DFT results

## Ga3BP4 [R3m]
LDA results
hole effective mass mh* harmonically averaged over directions: 0.227 m_0

## AgInGeSe4 [I-4], +1% uniaxial strain along [001]
HSE06 results
lowest zone-center optical phonon frequency (negative if imaginary): 47.11 cm⁻¹

## AlAsO4 [F-43m]
PBEsol results
remark: without LO-TO splitting
highest optical phonon frequency at Γ: 1087 cm⁻¹

## Ta₂NbWRu₂ [Cmmm], uniaxial [001] strain of +3%
PBEsol results
lowest zone-center optical phonon frequency (negative if imaginary): 99.63 cm⁻¹